Simulation summary

Within r²SCAN, orthorhombic MgTeO4 (Pbcn, #60) is found to have a b-axis electron effective mass of 0.40 m0, a m_e* along c of 0.40 m0 and an electron effective mass along [100] of 0.53 m0. Within r2SCAN+U, orthorhombic MnLi2NaO4 (Pmn21, #31) is found to have a m_e* along c of 3.4 m0, an electron effective mass along [100] of 7.7 m0 and a b-axis electron effective mass of 9.9 m0. Within r²SCAN, tetragonal HfLiON (P4/mmm, #123) is found to have a m_e* in the ab plane of 0.066 m0 and a m_e* along c of 5.3 m0. tetragonal Cd2SbBr (I-42d, #122) was studied in r2SCAN+rVV10, where its m_e* in the ab plane equals 0.12 m0 and its m_e* along c equals 0.11 m0. Within r²SCAN, orthorhombic TiLu2O5 (Pnma, #62) is found to have a b-axis electron effective mass of 0.89 m0 and an electron effective mass along [100] of 11 m0. Within r²SCAN, tetragonal Nb3Sr2RbO10 (P4/mmm, #123) is found to have a m_e* in the ab plane of 0.30 m0. monoclinic MgRbAsS3 (P21/m, #11) was studied in r2SCAN+rVV10, where its b-axis electron effective mass equals 0.16 m0, its electron mass 3° off the a-axis equals 2.9 m0 and its electron effective mass at 3° from c* equals 38 m0. triclinic SnRb2Te2S (P-1, #2) was studied in r2SCAN+rVV10, where its effective electron mass at 22° to the [01−1] direction equals 0.47 m0, its electron effective mass at 26° from the normal to the bc plane equals 0.90 m0 and its effective electron mass at 9° to the [101] direction equals 1.2 m0. triclinic PdCuAg2Br6 (P1, #1) was studied in r2SCAN+rVV10, where its effective electron mass at 13° to the [1−1−1] direction equals 4.9 m0 and its effective electron mass along a direction 16° from [010] equals 9.0 m0. C5H7NO3 (Fdd2) was studied in r2SCAN+rVV10, where its m_e* along c equals 12 m0, its electron effective mass along [100] equals 13 m0 and its b-axis electron effective mass equals 27 m0. triclinic Tc2PdTlO8 (P-1, #2) was studied in r²SCAN, where its b-axis electron effective mass equals 0.58 m0, its electron effective mass at 16° from c* equals 4.5 m0 and its electron mass 23° off the a-axis equals 45 m0. Cu(O2)F (Pmn21) was studied in r²SCAN, where its m_e* along c equals 0.86 m0, its b-axis electron effective mass equals 1.1 m0 and its electron effective mass along [100] equals 2.2 m0. monoclinic PbLiRbBr4 (P21/m, #11) was studied in r2SCAN+rVV10, where its b-axis electron effective mass equals 0.65 m0, its effective mass of electrons at an angle of 8° to the crystallographic c axis equals 2.7 m0 and its electron effective mass at 8° from the normal to the bc plane equals 12 m0. Within r²SCAN, triclinic magnesium metatitanate (P-1, #2) is found to have an effective electron mass along a direction 7° from [010] of 2.4 m0, a conduction-band effective mass along the bc-plane normal of 4.7 m0 and an electron effective mass at 15° from c* of 5.8 m0. tetragonal Cu2GdNdO2S2 (P4mm, #99) was studied in r²SCAN, where its m_e* in the ab plane equals 0.36 m0 and its m_e* along c equals 0.60 m0. monoclinic VBiCaO5 (P21/c, #14) was studied in r²SCAN, where its b-axis electron effective mass equals 4.4 m0, its effective mass of electrons at an angle of 2° to the crystallographic c axis equals 8.6 m0 and its electron effective mass at 2° from the normal to the bc plane equals 19 m0.